strontium dodecaaluminate (SrAl<sub>12</sub>O<sub>19</sub>) (P6<sub>3</sub>mc), at 600 K | DFT (r2SCAN) | phonon thermal conductivity (κ<sub>ph</sub>): 4.1 W/m-K | lattice thermal conductivity without isotope scattering: 4.1 W/m-K | lattice thermal conductivity at a crystallite size of 100 nm: 3.7 W/m-K | thermal diffusivity of the lattice: 1.0 mm²/s | constant-volume heat capacity: 3.96 MJ/(m³ K) | heat-capacity-weighted mean anharmonic linewidth relative to frequency (%): 2.9
Zn2AlO2N (Cmc21) | DFT (r2SCAN) (remark: signs depend on the cell's orientation) | r<sub>33</sub>: -1.64 pm/V | r<sub>13</sub>: 1.19 pm/V | r<sub>51</sub>: 0.72 pm/V | r<sub>23</sub>: 0.45 pm/V | r<sub>42</sub>: 0.22 pm/V
Ti2ReB2 (P4/mbm), holes | HSE06 + SOC | Seebeck coefficient at 300 K and a carrier concentration of 1e+18 cm⁻³: 7 μV K⁻¹ | Seebeck coefficient at 300 K and a carrier concentration of 1e+19 cm⁻³: 7 μV K⁻¹ | Seebeck coefficient at 300 K and a carrier concentration of 1e+20 cm⁻³: 7 μV K⁻¹ | Seebeck coefficient at 300 K and a carrier concentration of 1e+21 cm⁻³: 7 μV K⁻¹
LiNi<sub>2</sub>P<sub>2</sub> (I4/mmm) | DFT (r2SCAN) | a-axis plasma energy: 4.6 eV | c-axis plasma frequency: 4.5 eV
Sr<sub>6</sub>YAl(BO<sub>3</sub>)<sub>6</sub> (R-3) | DFT (r2SCAN) | maximum phonon frequency: 1375 cm^-1 | highest zone-center longitudinal optical phonon frequency: 1355 cm^-1 | mean phonon frequency: 483 cm^-1 | Debye temperature Θ<sub>D</sub> based on the mean phonon frequency ⟨ω⟩: 926 K | largest gap in the phonon spectrum: 261 cm^-1 | zero-point vibrational energy (ZPVE): 89.8 meV atom⁻¹
K<sub>3</sub>WO(SH)S<sub>3</sub> (Pmn2<sub>1</sub>) | DFT (r2SCAN) | refractive index for light polarized along the a axis: 1.872 | refractive index for light polarized along the b axis: 1.868 | refractive index for light polarized along the c axis: 1.764
VIrGe (F-43m) | DFT (r2SCAN) | per-axis rms displacement of V atoms from equilibrium at 0 K: 0.037 Å | per-axis rms displacement of Ir atoms from equilibrium at 0 K: 0.027 Å | per-axis rms displacement of Ge atoms from equilibrium at 0 K: 0.036 Å
Al<sub>2</sub>Te<sub>2</sub>Se (Imm2) | r2SCAN+rVV10 | frequency-pressure slope of the highest phonon mode: 5.6 cm-1/GPa | mode gamma of the highest-energy phonon: 0.40 | minimum mode Grüneisen parameter γ<sub>min</sub> (ω ≥ 50 cm-1): -0.1 | bulk modulus (K): 29 GPa
ordered Zr<sub>0.5</sub>Ti<sub>0.5</sub>Te<sub>2</sub> (P2/m) | PBEsol + SOC | T<sub>c</sub> (μ* = 0.10): 0.33 K | T<sub>c</sub> (μ* = 0.16): 0.00 K
KNaNdTaO<sub>5</sub> (P4/nmm), n-type conduction | r2SCAN + SOC | Seebeck coefficient at 600 K and a carrier concentration of 1e+18 cm⁻³: -576 μV K⁻¹ | Seebeck coefficient at 600 K and a carrier concentration of 1e+19 cm⁻³: -379 μV K⁻¹ | Seebeck coefficient at 600 K and a carrier concentration of 1e+20 cm⁻³: -190 μV K⁻¹ | Seebeck coefficient at 600 K and a carrier concentration of 1e+21 cm⁻³: -49 μV K⁻¹
InCr<sub>2</sub>VO<sub>6</sub> (R3), at 600 K | r2SCAN+U | phonon thermal conductivity (κ<sub>ph</sub>): 5.4 W/m-K | lattice thermal conductivity without isotope scattering: 5.4 W/m-K | lattice thermal conductivity at a crystallite size of 100 nm: 3.7 W/m-K | thermal diffusivity of the lattice: 1.5 mm²/s | constant-volume heat capacity: 3.63 MJ/(m³ K) | heat-capacity-weighted mean anharmonic linewidth relative to frequency (%): 2.8
Hg2CdZnS4 (I-42m) | DFT (r2SCAN) | specific heat capacity at constant volume c<sub>V</sub> (T = 298 K): 0.262 J/(g K)